First-principles data

r²SCAN+rVV10 predicts that a Pca2_1 ZrO2 (111) slab in vacuum (5 cation layers) (P along [001], double-sided H2O adsorption (2 per face) with 1 H⁺ removed at P+ and re-adsorbed at P−, all per 46 Å² cell) (remark: not checked against measurements) has a surface stress f along the 7.17 Å cell axis (f > 0 for tension) of 2.92 N/m, a surface stress f_⊥ (perpendicular to the 7.17 Å cell edge, positive for tension) of 2.24 N/m and an abs. shear surface stress (along the 7.17 Å cell axis) of 0.36 N/m.